crystal & space group & case & functional & result \\
\hline
Mo3ReS8 (molybdenum rhenium sulfide) & Pmm2 & S-site Cl (Cl_S) (site 1 of 4), 6.25% Cl-doped & PBE+D3(BJ) & unit cell dimension a 3.126 Å; unit cell dimension b 12.07 Å; c-axis length 5.446 Å; average nearest-neighbor distance at the 3-coordinate dopant site 2.499 Å; volumetric strain based on volume per atom 0.029 % \\
GeSi2C2Sn & P3m1 & B substituting for C (next to 3 Si and 1 Sn), 1 in 8 & r2SCAN+D3(BJ) & electronic DOS in a window of about ±0.4 eV centered on the Fermi energy 0.072 states/eV per atom \\
(11$\bar{2}$0) In$_3$Al$_2$PAs$_4$ surface & #160 & 4.2 Å film & GGA-PBEsol & electron affinity χ 3.5 eV \\
(001) WMo$_2$ surface & #69 & 13.3 Å film & optB86b-vdW & work function φ 4.7 eV \\